First-principles data

| formula | space group | system | measured | theory | remark | result |
|---|---|---|---|---|---|---|
| monoclinic V₅S₈ (pentavanadium octasulfide) | C2/m, #12 | bromine replacing sulfur (Br_S) (site 2 of 3), on 1 of 16 sublattice sites | - | r2SCAN+D3(BJ)-ATM | - | substitution energy 0.03 eV |
| tetragonal Ta₆Ir₅Ru₃Al₂ | I4mm, #107 | - | - | DFT-r2SCAN | - | formation energy -0.66 eV/atom |
| (100)-oriented tetragonal ordered Mg₀.₂Cd₀.₈S surface | I4̄m2, #119 | film 8.2 angstroms in thickness | - | mBEEF | - | E_vac − E_CBM 4.00 eV |
| In₂GaTeSe₂ | - | neutral indium vacancy defect (Vac_In) (site 1 of 4) in a sheet, vs. pure elements, 36 atoms/cell | - | MACE-MPA-0 (machine-learned potential) | - | E_f 2.44 eV |
| RuAl2 | I4/mmm | Sb substituting for Al, 1 in 32 | - | DFT-r2SCAN | - | substitution energy 2.40 eV |
| monoclinic PbTiO₃ (lead titanate) | P2₁/m, #11 | - | PbTiO3 (tetragonal, P4mm): formation enthalpy = -1145.2 kJ/mol (298 K) | rVV10 | - | formation energy -2.42 eV/atom |
| (101̄1)-oriented rhombohedral Ta₅Ni₈ surface | R3̄m, #166 | film 4.1 angstroms in thickness | - | DFT-PBEsol | - | electron work function 4.71 eV |
| (110)-oriented tetragonal ordered Mg₁.₅Zn₀.₅In surface | P4/mmm, #123 | film 4.4 angstroms in thickness | - | DFT-r2SCAN | - | mean nearest-neighbour (NN) spacing 2.883 Å; extent of the slab's atomic coordinates along the surface normal 2.296 Å; minimum distance between any two atoms 2.622 Å |
| UPb2 | Cmmm | (100) surface, 6.7 Å film | - | DFT (LDA) | doubtful | electron work function 4.04 eV |
| monoclinic TiSiNbGe₃ | C2, #5 | neutral germanium vacancy defect (Vac_Ge) (next to 3 Ge, 3 Nb, 2 Si and 2 Ti), supercell of 36 atoms | - | DFT-HSE06 | - | D(E) averaged from about 0.4 eV below to about 0.4 eV above EF 0.285 states/eV per atom |
| Nb14VSn | P4/mmm | Mo substituting for Nb (site 3 of 5), 1 in 28 | - | DFT-r2SCAN | - | D(E) averaged from about 0.4 eV below to about 0.4 eV above EF 1.076 states/eV per atom |
| triclinic Pb₃Cd₃S₅Se | P1, #1 | neutral cadmium vacancy defect (Vac_Cd) (site 2 of 3), vs. pure elements, 24 atoms/cell | - | LAK | doubtful: it includes the strain energy of another functional's geometry | E_f 2.76 eV |